First-principles data

| formula | space group | system | experiment | method | remark | result |
|---|---|---|---|---|---|---|
| Ti2ZnGe3 | Amm2 | +2% biaxial strain in the (100) plane, other dimensions held | - | r2SCAN | without LO-TO splitting | highest phonon wavenumber at q = 0 (without LO–TO splitting) 292 1/cm |
| ZrFe4Pd | No. 216 | - | - | PBEsol+SOC | - | average DOS within approximately ±0.2 eV of the Fermi level 1.012 states/eV per atom; largest atomic spin magnetic moment 2.180 Bohr magnetons; maximum absolute local orbital moment 0.055 Bohr magnetons |
| HgCd3O4 | No. 47 | - | - | HSE06 | - | computed VBM–CBM gap 0.00 eV |
| NaAsTi2O6 | No. 12 | - | - | r2SCAN | - | V/N 13.3 Å^3/atom |
| copper aluminum selenide | No. 84 | - | CuAlSe2 (I-42d): electronic permittivity = 6.3 (298 K, from refractive index squared); CuAlSe2 (chalcopyrite, I-42d): refractive index = 2.6 | PBEsol | - | ε∞ (isotropic average) 5.814; n∞ (orientational average) 2.411; birefringence (ne − no) 0.178 |
| VFeSb | No. 194 | under uniaxial strain of +3% in the [1-100] direction | - | HISS | - | computed VBM–CBM gap 0.00 eV |
| Au2Cu2SnSb | No. 160 | - | - | PET-OMAD-S (machine-learned potential) | - | V/N 19.6 Å^3/atom |
| NaBaSrO6I | No. 216 | - | - | r2SCAN | doubtful: the cell and its end members may not have kept one structure | NaBa2O6I–NaSr2O6I mixing energy (Fm-3m endmembers as reference) 7.346 meV atom⁻¹ |
| In2GaAsPSb | No. 8 | - | - | PET-MAD-S 1.6 (machine-learned potential) | - | modulus of rigidity (Hill average) 29.33 GPa; VRH Young's modulus 74.79 GPa; Poisson's ratio (Voigt–Reuss–Hill average) 0.275; empirical-model Hv 4.429 GPa; aggregate compressional wave velocity VP 4.217 km/s; S-wave velocity of the polycrystalline material 2.349 km/s |
| Al5PBi2Sb2 | No. 160 | - | - | HSE12s | - | computed minimum direct energy gap 0.399 eV; hole effective mass (harmonic mean over directions) 0.151 m0 |
| WMoRu2 | No. 139 | - | - | r2SCAN | - | ab-plane ρ × λ 4.274 10⁻¹⁶ Ω m²; ρ0 × λ (∥ c) 5.606 10⁻¹⁶ Ω m² |
| Pb3SnS4 | No. 12 | (001) biaxial strain, ε = -1.5% | - | r2SCAN+SOC | - | V/N 25.5 Å^3/atom |
| nickel disilicide | No. 64 | - | NiSi2 (Fm-3m): formation enthalpy = -94.5 kJ/mol (298 K) | PET-OMat-S (machine-learned potential) | - | formation enthalpy -0.33 eV atom⁻¹ |
| Ta3Nb3As3Sb2P | No. 5 | (001) biaxial strain, ε = -2.25% | - | PBEsol | - | elastic strain energy 23.82 meV atom⁻¹; ⟨σ∥⟩ (tension positive) -9.800 GPa |
| Au4SnSb | No. 12 | - | - | PET-OMAD-S (machine-learned potential) | - | formation enthalpy -0.01 eV atom⁻¹ |
| ruthenium tetraphosphide | No. 20 | - | RuP4 (r, CdP4 type, P21/c): band gap = 0.38 eV (powder, 300 to 500 K, thermal gap, twice the resistivity activation energy, resistivity vs temperature) | DD-RSH-CAM | - | computed minimum direct energy gap 1.731 eV |
| AuCu | No. 221 | - | - | LDA | without LO-TO splitting | highest phonon wavenumber at q = 0 (without LO–TO splitting) 194 1/cm |
| Pb4Zr3O10 | No. 139 | using the Ba4Zr3O10 cell parameters | - | HISS | - | computed VBM–CBM gap 3.58 eV |
| YAgNiB2C | No. 119 | - | - | LDA | - | average DOS within approximately ±0.2 eV of the Fermi level 0.478 states/eV per atom |
| Pd2PtAl3 | No. 123 | - | - | r2SCAN+rVV10 | - | V/N 14.2 Å^3/atom |
| BaPtZn2Si | No. 107 | - | - | HSE06 | without LO-TO splitting | highest phonon wavenumber at q = 0 (without LO–TO splitting) 304 1/cm |
| CsYHgBr6 | P312 | at 2 GPa | - | evGW@r2SCAN | - | computed minimum direct energy gap 4.597 eV |
| Eu2Mg2SiGe | No. 26 | - | - | PBEsol | - | aggregate compressional wave velocity VP 4.316 km/s; S-wave velocity of the polycrystalline material 2.610 km/s; elastic-constant Debye temperature TD 301.9 K |
| In2Au3Sb5 | No. 160 | - | - | r2SCAN+SOC | - | average DOS within approximately ±0.2 eV of the Fermi level 0.572 states/eV per atom |
| In4S4TeSe | No. 44 | [010], [001] shear strain component = +4.5% | - | r2SCAN | - | wavenumber of the lowest-lying optical phonon at the Brillouin zone centre (negative if imaginary) 35.17 1/cm; ε∞ (isotropic average) 4.977; n∞ (orientational average) 2.231 |
| V3In | No. 223 | - | - | PBEsol | - | average DOS within approximately ±0.2 eV of the Fermi level 1.940 states/eV per atom; spin polarisation of the electronic states near the Fermi level -4.75 %; largest atomic spin magnetic moment 0.090 Bohr magnetons |
| ScIn3Se6 | No. 146 | - | - | r2SCAN | - | wavenumber of the lowest-lying optical phonon at the Brillouin zone centre (negative if imaginary) 54.76 1/cm |
| Pb2Sb2O4BrCl | Amm2 | - | - | r2SCAN | - | ε∞ (isotropic average) 5.364; n∞ (orientational average) 2.316 |
| Ca2Zn2SiGe | No. 187 | - | - | PET-OMAD-S (machine-learned potential) | - | modulus of rigidity (Hill average) 42.86 GPa; VRH Young's modulus 101.7 GPa; C11 155.2 GPa; C12 29.52 GPa; C13 30.17 GPa; C33 54.57 GPa |
| CdZn3S3Te | No. 8 | - | - | r2SCAN | without LO-TO splitting | highest phonon wavenumber at q = 0 (without LO–TO splitting) 305 1/cm |
| Ba2MgCdPt4In2 | No. 21 | - | - | rev-vdW-DF2 | - | V/N 24.0 Å^3/atom |
| SrAu2MgGe | No. 44 | - | - | HSE06 | - | V/N 22.5 Å^3/atom |